First-principles data

* LaCoNiSi2 in I-4m2: r2SCAN volume 16.3 Å³/atom
* rhombohedral Mn3CrO8 in #166: r2SCAN+U+rVV10 electron density of states mass 2.3 m_e, effective density of conduction states at 300 K 8.6e+19 per cm³, distance to the next conduction band of its spin 1.79 eV, distance to the conduction bottom of the other spin 1.51 eV, hole mass 2.5 m_e, hole density of states mass 5.9 m_e